Calculated properties

We ran SevenNet-l3i5 (machine-learned potential) on CsLiTa2O6 (space group Fm-3m) and found that its volume is 13 Å³/atom. We ran DFT (PBE) on NaGeI3 (space group P21/m) (remark: doubtful) and found that its directionally averaged hole effective mass (harmonic mean) is 1.382 m_0. We ran GFN1-xTB (tight binding) on ordered Sn0.2Si0.8C (space group P3m1) and found that its lowest q = 0 optical phonon frequency ν_opt (minus sign if imaginary) is 88.58 cm^-1. We ran DFT (PBEsol) on ScGa2AlO6 (space group R3) (-3% equibiaxial strain in (0001)) and found that its ε_zz (z normal to the (0001) plane) is 2.416 %. We ran DFT (r2SCAN) on D023-ZrGa3 and found that its density is 7.322 g/cm^3, its ⟨d_NN⟩ is 2.796 angstrom, its a-axis length is 3.953 angstrom, its cell length c is 17.44 angstrom and its average Ga-site bond length (12 nearest neighbors) is 2.894 angstrom. Experiment gives it a = 3.96, c = 17.439 Å (D023). When antifluorite Be2C (uniaxially strained by -2.25% along [111]) is calculated with HSE06@PBE, the calculated electronic band gap is 1.9 eV. We ran DFT (r2SCAN) on CsInS2 (space group I4/mcm) and found that its directionally averaged hole effective mass (harmonic mean) is 0.816 m_0. We ran PET-OMat-S (machine-learned potential) on Co2NiFe (space group I4/mmm) and found that its arithmetic mean of the Voigt and Reuss shear moduli is 83.35 GPa, its VRH-averaged elastic modulus E is 215.0 GPa, its C11 is 232.5 GPa, its C12 is 149.7 GPa, its C13 is 135.7 GPa and its C33 is 229.0 GPa. When AlTaO4 (space group Cmmm) (external pressure of 3 GPa) is calculated with DFT (PBEsol), the largest O–ligand distance in the first coordination shell is 1.981 angstrom and the (V − V_0)/V_0 is -1.295 %. When RuNiAl2 (space group P4/mmm) (uniaxial [001] strain of +1.6%, laterally clamped) is calculated with RPBE, the lowest q = 0 optical phonon frequency ν_opt (minus sign if imaginary) is 150.0 cm^-1. We ran DFT (PBEsol) on YCuOSe (space group R3m) and found that its conduction-band effective mass is 0.27 m_0. When ordered Mg0.5Zn0.5O (space group Cm) (external pressure of 6 GPa) is calculated with PBE+D3(BJ), the directionally averaged hole effective mass (harmonic mean) is 0.919 m_0. We ran SevenNet-0 (machine-learned potential) on TaMnPtAl (space group F-43m) and found that its heat of formation is -0.6 eV atom⁻¹. When WMoSe3Te (space group P3m1) is calculated with GW (G₀W₀@PBE) (remark: doubtful), the calculated electronic band gap is 1.0 eV. We ran DFT (PBEsol) on YAs (space group Fm-3m) (in the unit cell of YSb) and found that its N(E) within ~0.2 eV of E_F is 0.101 states/eV per atom. We ran DFT (PBEsol) on orthorhombic La2TiO5 (-1% equibiaxial strain in (001)) and found that its largest La–ligand distance in the first coordination shell is 2.552 angstrom and its ε_zz (z normal to the (001) plane) is 1.340 %. When a 2D form of BiSbSeTe2 is calculated with MACE-MPA-0 (machine-learned potential), the mean 2D Young's modulus is 41.71 N/m. We ran DFT (r2SCAN) on Sc3InAlN5 (space group R3m) (+3% equibiaxial strain in (0001)) and found that its volume is 12 Å³/atom. We ran LDA (VWN) on WVS2Se2 (space group P-6m2) and found that its magnetic moment is 0.1 μB/atom. When LaOH (space group Fddd) (at 9 GPa) is calculated with hybrid DFT (HSE06), the calculated min. direct gap is 3.169 eV. We ran DFT (PBE) on Pb3ZrTi2O9 (space group Pmm2) (-1% equibiaxial strain in (001)) and found that its calculated min. direct gap is 2.343 eV. We ran DFT (PBE) on ZnFeNiO4 (space group Imma) and found that its a-axis length is 5.804 angstrom, its b is 5.826 angstrom, its cell length c is 8.360 angstrom, its density is 5.731 g/cm^3, its ⟨d_NN⟩ is 1.923 angstrom and its minimum distance from Ni to its nearest neighbors is 1.976 angstrom. When BaMnPAs (space group I4/mmm) is calculated with DFT (PBE), the max. atomic spin moment m_s is 3.539 μB. We ran DFT (PBE) on D022 HfAl3 and found that its volume is 17 Å³/atom.